DFT results

vacant O site near the interface of amorphous Al₂O₃ on bixbyite-phase In₂O₃(001), mixed Al/In coordination (3 Al, 1 In), 1.1 Å inside a-Al₂O₃ from interface 2 by HISS (remark: one site in one model; one charge is only metastable; a nearby site is lower; a lower state of another sort isn't counted; not converged with the cell's size; a lower structure may be missing; the same calculation in HSE06 missed its lab check) -> +2/0 transition level above the VBM of bixbyite In₂O₃ 4.56 eV